Simulation summary

According to DFT (r2SCAN), one impact of a neutral 50 eV Ar atom on Si(100)-(2×1), with one F on each dimer atom (incident along the normal, aimed at a point 0.1 Å from the highest Si atom, on a line that passes 0.59 Å from F 1.5 Å above the top and 0.10 Å from Si at the top, slab at 0 K) (remark: not checked against measurements; one trajectory, not a mean) has a total-energy difference, final state (relaxed slab, departed species at rest) minus initial state (undisturbed slab, free projectile) of 3.82 eV.
At the r²SCAN+rVV10 on r²SCAN geometries level, one impact of a neutral 50 eV Ar atom on bare monoclinic HfO2(-111) (incident at 55° from the normal, on a line that passes 1.49 Å from O 0.6 Å below the top and 0.70 Å from Hf 0.9 Å below the top, slab at 0 K) (remark: not checked against measurements; one trajectory, not a mean) shows a total-energy difference, final state (relaxed slab, departed species at rest) minus initial state (undisturbed slab, free projectile) of 2.50 eV.